Computed values

At the RPA@PBEsol//r2SCAN+rVV10 level, HfCl4 on clean C54-TiSi2(001) (molecular adsorbate, areal density 0.64 nm⁻²) (remark: not checked against measurements; partly dissociated, with a bond stretched by over 18%; the thin slab distorts; the surface is metastable, as it has a lower form) shows a binding energy to the surface (negative if bound) of -3.22 eV.
At the r2SCAN+rVV10 level, N2 adsorbed on Ru(0001) bearing a monolayer H overlayer in fcc hollows (molecular adsorbate, areal density 0.99 nm⁻²) (remark: not checked against measurements) shows a binding energy to the surface (negative if bound) of -0.11 eV.
At the RPBE//rev-vdW-DF2 level, AlClF2/RhAl(110) with mixed Al/Rh termination (remark: the same calculation in rev-vdW-DF2 missed its lab check; some starts fell apart, so it may be short-lived) shows a ΔE_ads (negative for stable adsorption) of -1.20 eV and a formation energy referenced to solid Al and gas-phase HCl, HF and H2 of -4.51 eV.
According to ωB97M-V//r2SCAN+rVV10, HfCp2Cl2 adsorbed on β-Si3N4(0001) with 6.0 NH2 and 6.0 NH per nm² (coverage 0.67 per nm², intact) (remark: not checked against measurements) has a binding energy to the surface (negative if bound) of -0.86 eV.
At the r2SCAN+rVV10 level, MgCp2 adsorbed on Si(100)-(2×1), with one Cl on each dimer atom (coverage 0.85 per nm², intact) (remark: not checked against measurements) shows a binding energy to the surface (negative if bound) of -0.49 eV.
At the r2SCAN+rVV10//rev-vdW-DF2 level, SiO on the (111) surface of molybdenum (remark: the same calculation in rev-vdW-DF2 missed its lab check) shows a ΔE_ads (negative for stable adsorption) of -4.70 eV and a formation energy taking H2O(g), SiH4(g) and H2(g) as reference states of -2.95 eV.
According to RPBE//rev-vdW-DF2, AlH2Br adsorbed on Al-terminated Al3Ti(110) (remark: the same calculation in rev-vdW-DF2 missed its lab check) has a ΔE_ads (negative for stable adsorption) of -1.46 eV and a formation energy, ΔE_form, using solid Al, HBr gas and H2 gas as references of -1.67 eV.
According to rev-vdW-DF2, CH3F adsorbed on the (111) facet of NiSi2 with Si as the terminating layer (remark: this method missed its lab check) has a ΔE_ads (negative for stable adsorption) of -0.17 eV and a formation energy taking CH4(g), HF(g) and H2(g) as reference states of 0.94 eV.
According to rev-vdW-DF2, SiCl2(CH3)2 adsorbed on Ir(111) (remark: this method missed its lab check) has a ΔE_ads (negative for stable adsorption) of -0.57 eV and an E_form using CH4, SiH4, HCl and H2 gases as references of -2.01 eV.
According to RPBE//rev-vdW-DF2, Mo(N(CH3)2)4 adsorbed on Si-terminated tetragonal MoSi2(112) precovered with 3.6 N(CH3)2 per nm² (1.65 nm² cell) (remark: the same calculation in rev-vdW-DF2 missed its lab check on clean surfaces) has a ΔE_ads (negative for stable adsorption) of 0.31 eV.
At the optB88-vdW//rev-vdW-DF2 level, RuO4 adsorption on Ru/Si-terminated CsCl-type RuSi(110) (remark: the same calculation in rev-vdW-DF2 missed its lab check) shows a ΔE_ads (negative for stable adsorption) of -5.25 eV and a formation energy, ΔE_form, using solid Ru, H2O gas and H2 gas as references of 0.84 eV.
At the vdW-DF2 level, atomic Cl adsorbed on bare TaC(100) (coverage 0.78 per nm²) (remark: the same calculation in r2SCAN+rVV10 missed its lab check) shows a binding energy to the surface (negative if bound) of -3.68 eV and an E_ads (vs. ½ Cl2) of -2.54 eV.
At the RPBE-D3//r2SCAN+rVV10 level, SiH4 precursor or reactant on an unpassivated monoclinic ZrO2(-111) surface (molecular adsorbate, areal density 0.75 nm⁻²) (remark: not checked against measurements; at best metastable, as a reacted form is lower in r2SCAN+rVV10) shows a binding energy to the surface (negative if bound) of -0.30 eV.
According to ωB97M-V//r2SCAN+rVV10, HfBr4 adsorbed on amorphous SiO2 with 4.1 F per nm² (coverage 0.69 per nm², intact) (remark: not checked against measurements; one small patch, and a learned potential made the glass; the surface is metastable, as it has a lower form) has a binding energy to the surface (negative if bound) of -0.64 eV.
According to rev-vdW-DF2, SiBr2 adsorbed on Si-terminated NbSi2(10-12) (remark: this method missed its lab check) has a ΔE_ads (negative for stable adsorption) of -2.10 eV and a formation energy taking HBr(g), SiH4(g) and H2(g) as reference states of -2.32 eV.
At the ωB97M-V//r2SCAN+rVV10 level, H2S adsorbed on bare GaP(110) (coverage 0.80 per nm², intact) (remark: the same calculation in r2SCAN+rVV10 missed its lab check) shows a binding energy to the surface (negative if bound) of -0.81 eV.
At the r2SCAN+rVV10 level, ZnMe2 adsorbed on fluorinated monoclinic HfO2(-111), with 18.3 F per nm² (molecular adsorbate, areal density 0.76 nm⁻²) (remark: not checked against measurements; the surface is metastable, as it has a lower form) shows a binding energy to the surface (negative if bound) of -0.46 eV.
At the rev-vdW-DF2 level, HN(CH3)2 on the (0001) surface of cobalt (remark: this method missed its lab check) shows a ΔE_ads (negative for stable adsorption) of -1.10 eV and a formation energy taking CH4(g), NH3(g) and H2(g) as reference states of 0.79 eV.
According to RPBE//rev-vdW-DF2, CH3F adsorbed on the (10-12) facet of TaSi2 with Si as the terminating layer (remark: the same calculation in rev-vdW-DF2 missed its lab check) has a ΔE_ads (negative for stable adsorption) of 0.06 eV and a formation energy taking CH4(g), HF(g) and H2(g) as reference states of 1.27 eV.
According to r2SCAN+rVV10//rev-vdW-DF2, CO2 adsorbed on Rh(111) precovered with 6.0 CO per nm² (1.01 nm² cell) (remark: the same calculation in rev-vdW-DF2 missed its lab check on clean surfaces; the slab's lower magnetic state isn't used) has a ΔE_ads (negative for stable adsorption) of -0.46 eV and a change in adsorption energy relative to the clean surface (positive = weaker binding) of -0.19 eV.
According to rev-vdW-DF2, Al(CH3)3 adsorbed on (110)-oriented, Al/Ni-terminated NiAl after prior adsorption of 4.3 CO per nm² (periodic surface cell of 0.94 square nanometres) (remark: this method missed its lab check on clean surfaces) has a ΔE_ads (negative for stable adsorption) of -0.93 eV and a change in adsorption energy relative to the clean surface (positive = weaker binding) of -0.02 eV.
At the HSE06-D3//r2SCAN+rVV10 level, HfCl4 adsorbed on fluorinated α-Al2O3(1-102), with 8.2 terminal F and 8.2 bridging F per nm² (coverage 0.82 per nm², intact) (remark: not checked against measurements; partly dissociated, with a bond stretched by over 18%; the surface is metastable, as it has a lower form; at best metastable, as a reacted form is lower in r2SCAN+rVV10; a bond of the surface opens) shows a binding energy to the surface (negative if bound) of -1.86 eV.
At the rev-vdW-DF2//r2SCAN+rVV10 level, dicobalt hexacarbonyl tert-butylacetylene adsorbed on bare anatase TiO2(101) (molecular adsorbate, areal density 0.52 nm⁻²) (remark: not checked against measurements) shows a binding energy to the surface (negative if bound) of -0.92 eV.
At the r2SCAN+rVV10 level, SiH4 adsorbed on Ge(110), with one H on each top Ge atom (coverage 0.74 per nm², intact) (remark: not checked against measurements) shows a binding energy to the surface (negative if bound) of -0.15 eV.